{"formula": "CaS3O10", "sg": "P21/c", "xc": "r²SCAN", "strongest IR peak position [cm-1]": 1337, "integrated molar absorption coefficient of the strongest IR band [km/mol]": 1019, "total IR intensity [km/mol]": 8109, "highest polar longitudinal optical phonon frequency [cm-1]": 1429}
{"formula": "NiNb2O6", "sg": "P321", "case": "at 300 K", "xc": "r2SCAN+U", "wavenumber below which vibrational modes carry 50% of the heat current [cm-1]": 64, "wavenumber below which vibrational modes carry 90% of the heat current [cm-1]": 200}
{"formula": "HfAg2BaS4", "sg": "I222", "xc": "r2SCAN+rVV10 and r2SCAN", "Fröhlich coupling constant α for holes": 1.39, "polaronic binding energy of a hole [meV]": 31, "hole polaron effective mass [mₑ]": 0.54, "mean LO phonon frequency ωLO [meV]": 22}
{"formula": "SbAs3Se6", "sg": "P21/m", "case": "conduction electrons", "xc": "HSE06+SOC", "Seebeck coefficient (1e+18 cm⁻³ doping, 300 K) [μV/K]": -426, "Seebeck coefficient (1e+19 cm⁻³ doping, 300 K) [μV/K]": -233, "Seebeck coefficient (1e+20 cm⁻³ doping, 300 K) [μV/K]": -70, "Seebeck coefficient (1e+21 cm⁻³ doping, 300 K) [μV/K]": -18}
{"formula": "Ag6SbAsS6", "sg": "R3", "xc": "r2SCAN+SOC", "intrinsic Seebeck coefficient at 600 K [μV/K]": -101, "intrinsic Seebeck coefficient at 900 K [μV/K]": -28}
{"formula": "PtAg2F6", "sg": "R-3", "case": "conduction electrons", "xc": "r2SCAN+SOC", "remark": "The electrons are so heavy that they may hop rather than move in bands, which the calculation assumes", "peak relaxation-time-normalized power factor at 300 K [×10¹⁰ W/(m K² s)]": 15, "peak relaxation-time-normalized power factor at 600 K [×10¹⁰ W/(m K² s)]": 14, "peak relaxation-time-normalized power factor at 900 K [×10¹⁰ W/(m K² s)]": 12}
{"formula": "SnPbTe2", "sg": "R3m", "case": "at 300 kelvin", "xc": "r2SCAN+rVV10", "wavenumber below which vibrational modes carry 50% of the heat current [cm-1]": 28, "wavenumber below which vibrational modes carry 90% of the heat current [cm-1]": 69}
{"formula": "NiTe2", "sg": "Pa-3", "xc": "r²SCAN", "1D u_rms(Ni) at 298 K [angstrom]": 0.091, "1D u_rms(Te) at 298 K [angstrom]": 0.083}
{"formula": "Ba3ThSe7", "sg": "Imm2", "xc": "r2SCAN+rVV10 and r2SCAN", "Fröhlich polaron constant α of conduction electrons": 1.79, "polaron binding energy E_pol (electron) [meV]": 38, "m*_pol (electron) [mₑ]": 0.68, "Fröhlich coupling constant α for holes": 2.42, "polaronic binding energy of a hole [meV]": 52, "hole polaron effective mass [mₑ]": 1.9}
{"formula": "WAlYO6", "sg": "P-31c", "case": "holes in the valence band", "xc": "HSE06+SOC", "Seebeck coefficient (1e+18 cm⁻³ doping, 300 K) [μV/K]": 743, "Seebeck coefficient (1e+19 cm⁻³ doping, 300 K) [μV/K]": 545, "Seebeck coefficient (1e+20 cm⁻³ doping, 300 K) [μV/K]": 347, "Seebeck coefficient (1e+21 cm⁻³ doping, 300 K) [μV/K]": 154}
{"formula": "AlB2-type BaGa2", "sg": "P6/mmm", "xc": "r²SCAN", "relative increase in electrical resistivity with temperature at 300 K [% per K]": 0.35, "electrical resistivity at 77 K [uOhm cm]": 16, "8 nm wire resistivity at 300 K along the best of three axes [uOhm cm]": 82, "current-weighted average electron MFP ⟨ℓ⟩ at 300 K [nm]": 3.8, "Drude relaxation time at 300 K [fs]": 6.9, "electronic thermal conductivity from the Wiedemann–Franz law at 300 K [W/(m K)]": 8.9}
{"formula": "NbSbF10", "sg": "P-1", "case": "holes", "xc": "r2SCAN+SOC", "remark": "The holes are so heavy that they may hop rather than move in bands, which the calculation assumes", "peak relaxation-time-normalized power factor at 300 K [×10¹⁰ W/(m K² s)]": 2.4, "peak relaxation-time-normalized power factor at 600 K [×10¹⁰ W/(m K² s)]": 2.5, "peak relaxation-time-normalized power factor at 900 K [×10¹⁰ W/(m K² s)]": 2.6}